Simulation summary

Rh2O3(II)-type alumina; MACE-MPA-0+D3(BJ) (machine-learned potential); formation energy -3.18 eV/atom; vs experiment: Al2O3 (α, R-3c): formation enthalpy = -1675.7 kJ/mol
YAlN$_{2}$ in R3m; SevenNet-0 (machine-learned potential); formation energy -1.21 eV/atom
Ba2CaTa3O9 in P-3m1; DFT-PBEsol; formation energy -2.95 eV/atom
Cr12CdHgGe2 in Fm-3; DFT-PBEsol; formation energy 0.18 eV/atom
In$_{3}$AsP$_{2}$ in P4mm; DFT-r2SCAN (remark: doubtful: it includes the strain energy of another functional's geometry); formation energy -0.09 eV/atom
iridium ditelluride in C2/m; DFT-r2SCAN; formation energy -0.36 eV/atom
TaNbWSe$_{5}$S in Cm; r2SCAN+D3(BJ)-ATM (remark: doubtful: it includes the strain energy of another functional's geometry); formation energy -0.91 eV/atom
B$_{2}$CSe in R3m, 2D sheet, 1 layer; LAK (remark: doubtful: it includes the strain energy of another functional's geometry); formation energy 0.25 eV/atom
ZrSnS$_{4}$ in P2/m, 2D sheet, 1 layer; DFT (LDA) (remark: doubtful: it includes the strain energy of another functional's geometry); formation energy -0.98 eV/atom
Fe2Te3Se in Pm; DFT-PBEsol; formation energy -0.28 eV/atom
YSc$_{2}$In$_{3}$N$_{6}$ in C2/m; DFT-PBE (remark: doubtful: it includes the strain energy of another functional's geometry); formation energy -0.78 eV/atom
Ge$_{4}$HfSn$_{2}$SiO$_{16}$ in P1; DFT-PBE (remark: doubtful: it includes the strain energy of another functional's geometry); formation energy -1.77 eV/atom
ordered KMg$_{0.5}$Zn$_{0.5}$F$_{3}$ in Fm$\bar{3}$m; DFT (LDA); formation energy -3.11 eV/atom
Suzuki phase Na$_{6}$CdCl$_{8}$; PBEsol+D3(BJ); formation energy -1.94 eV/atom
Cd$_{3}$SSe$_{2}$ in P$\bar{3}$m1; DFT-PBEsol; formation energy -0.48 eV/atom
TaWMoS$_{6}$ in Cm; r2SCAN+D3(BJ); formation energy -1.11 eV/atom
α-rhodium(III) oxide; DFT-PBE (remark: doubtful); formation energy -0.61 eV/atom; vs experiment: Rh2O3 (phase not stated): formation enthalpy = -91.5 kcal/mol (298 K)
YSc$_{3}$O$_{6}$ in R3; MACE-MPA-0+D3(BJ) (machine-learned potential); formation energy -3.74 eV/atom
NbCrGe in P$\bar{6}$2m; DFT-PBEsol; formation energy -0.33 eV/atom
Zr6FeS2 in P-62m; DFT-r2SCAN; formation energy -0.77 eV/atom
niobium carbide in F$\bar{4}$3m; MACE-MPA-0 (machine-learned potential); formation energy 0.01 eV/atom; vs experiment: NbC (B1, Fm-3m): formation enthalpy = -33.7 kcal/mol (298 K)
Si$_{2}$GeP$_{4}$ in P2$_{1}$/m; DFT-PBE; formation energy 0.13 eV/atom
Al$_{4}$Sb$_{3}$N in P$\bar{4}$3m; DFT (LDA); formation energy -0.21 eV/atom
monoclinic HfO2 in P21/c; PW91 (remark: doubtful: it includes the strain energy of another functional's geometry); formation energy -3.60 eV/atom; vs experiment: formation enthalpy = -1144.7 kJ/mol (monoclinic, 298 K)